Calculated properties

With RPBE ΔSCF on r²SCAN+rVV10 geometries, we obtain for a C atom (in C9H15Pt; bonded to H, 2 C and Pt; one of 4 alike) of the adsorbed product of the step Pt(MeCp)Me3 → C9H15Pt* + H* (Pt(MeCp)Me3 dissociates at a C-H bond of the ring's methyl) on Ru(0001) with a quarter monolayer of atomic oxygen adsorbed at hcp hollows in a (2×2) arrangement (coverage 0.99 per nm²) (remark: not checked against measurements; the product may have lower forms) a core-level C 1s binding-energy shift (relative to C bonded to H, 2 C and Pt in gaseous Pt(MeCp)Me3, 1.43, 1.43 and 2.33 Å from its heavy neighbours, after adding the adsorbate-free surface's work function) of -0.31 eV.
With PBEsol ΔSCF on r²SCAN+rVV10 geometries, we obtain for a C atom (in C16H41HfN4; bonded to 3 H and C; 3.0 Å above the adsorbate-free surface's top heavy atom; one of 7 alike) of reacted Hf(NEt2)4 (turned into C16H41HfN4 (with H from the slab, on O)) on α-cristobalite SiO2(101) with 4.9 single silanols per nm² (coverage 0.61 per nm²) (remark: not checked against measurements; other products may be lower) a core-level C 1s binding-energy shift (relative to C bonded to 3 H and C in gaseous Hf(NEt2)4) of -0.20 eV.